Calculated properties

Compound & Space group & Case & Method & Remark & Result & experiment \\
\hline
AlGa5Se6 (aluminum gallium selenide) & - & neutral Se-on-Ga antisite defect (Se_{Ga}) (site 3 of 3) in a sheet, supercell size: 36 atoms, reference: pure elements & SevenNet-l3i5 (machine-learned potential) & - & formation energy E_f 2.26 eV & - \\
Ti2Ni2GeSi & Pmn2_1 & - & SevenNet-l3i5 (machine-learned potential) & without LO-TO splitting & highest optical phonon frequency at Γ 366 cm^-1 & - \\
Al2CTe & R3m & neutral Al-on-Te antisite, 64-atom cell, from the pure elements & DFT-PBEsol & - & formation energy E_f 1.27 eV & - \\
NiSi2 & Fm-3m & (111) surface, 12.4 Å film & DFT-r2SCAN & - & surface energy γ 1.11 J/m2 & - \\
Li2Pt3B (lithium platinum boride) & P4_332 & (001) surface plane, 6.8 Å thick layer & DFT-PBEsol & - & N(E) within ~0.2 eV of EF 0.333 states/eV per atom & - \\
(100) GaAl2Sb2As surface & Imm2 & 8.6 Å thick layer & HSE06@PBE & - & theoretical min. direct gap 1.707 eV & - \\
hcp iron & P6_3/mmc & W on a lattice site (W_{Fe}), dopant: W, 4.17% & r²SCAN+rVV10 & doubtful & N(E) within ~0.4 eV of EF 1.231 states/eV per atom & - \\
HfPt2S5Te & Cm & - & r²SCAN+D3(BJ) & doubtful & N(E) within ~0.4 eV of EF 0.159 states/eV per atom & - \\
(11-20) GeSi3C3Sn surface & R3m & 6.7 Å thick layer & DFT-PBEsol & - & surface energy γ 1.16 J/m2 & - \\
Ga2AlAs3 (gallium aluminum arsenide) & Imm2 & (100) surface plane, 8.0 Å thick layer & DFT-PBE & - & electron affinity 4.00 eV & - \\
Ti2AuCu intermetallic & P4mm & - & DFT-PBE & - & N(E) within ~0.2 eV of EF 0.554 states/eV per atom; average vF 3.917 10⁵ m/s & - \\
BaSc2ZrO6 (barium scandium zirconium oxide) & Pmc2_1 & - & MACE-MPA-0 (machine-learned potential) & - & incompressibility 149 GPa & - \\
Ba2SnTiO6 (barium tin titanium oxide) & P4mm & Cl incorporated on the O sublattice (Cl_{O}) (next to 2 Sn), site fraction 1/24 & DFT-PBE & - & substitution energy E_sub 3.97 eV & - \\
HfIr3Co2RhAs4 & Amm2 & - & WC & doubtful: it includes the strain energy of another functional's geometry & ΔH_mix relative to HfIr3Rh3As4 (Amm2) and HfIr3Co3As4 (Amm2) 17.20 meV per atom & - \\
Hf2ZrC3 (hafnium zirconium carbide) & P-3m1 & (10-10) surface plane, 5.7 Å thick layer & DFT-PBEsol & - & average nearest-neighbour interatomic distance 2.132 Å; slab thickness between the outermost nuclei 4.333 Å; shortest interatomic distance d_min 2.122 Å & - \\
(110) zinc-blende cadmium selenide surface & F-43m & 11.0 Å thick layer & HSE06@PBE & - & ionisation energy 6.24 eV & CdSe (phase not stated): ionisation energy = 6.62 eV (single crystal, (110) face, 1x1 surface) \\